Compound	Symmetry	System	experimental value	Theory	Result
PdSnSe3	P21/m	sheet, 1 layer	-	r²SCAN+D3(BJ)-ATM	electron work function 5.24 eV
AlB2-type TaB2	P6/mmm	(10-11) surface, 16.6 Å film	TaB2 (P6/mmm): work function = 4.09 eV (298 K)	PBEsol	electron work function 4.53 eV
beta-As2Te3	-	lead-on-tellurium substitution (3-fold site), on 1 of 21 sublattice sites	undoped As2Te3 (amorphous): optical gap = 0.82 eV (298 K, Tauc extrapolation, optical absorption)	HSE06+D3(BJ)	calculated largest energy gap near the Fermi level 0.291 eV; calculated energy separation between the highest filled and lowest empty states 0.000 eV
Ca2IrPt3Si4	P-4m2	neutral interstitial nitrogen, supercell size: 30 atoms, reference: pure elements	-	PBEsol	defect formation energy 0.90 eV
CsMo3Te3	P63/m	(10-10) face, 8.7 Å thick	-	MS-PBEl	calculated bandgap 0.00 eV
Zn4S2SeTe	P-4m2	arsenic-on-sulfur substitution, on 1 of 8 sublattice sites	-	SevenNet-0+D3(BJ) (machine-learned potential)	energy of substitution 1.74 eV
ScCu2O4	I41/a	neutral copper vacancy defect, periodic cell with 28 atoms	-	HSE06	DOS within ~0.4 eV of EF 0.007 states/eV per atom; total spin magnetic moment of the cell 1 Bohr magnetons; highest spin magnetic moment among all atomic sites 0.670 Bohr magnetons
CsScGeBr6	P312	(11-20) face, 7.0 Å thick	-	HSE06	VBM depth below vacuum 7.32 eV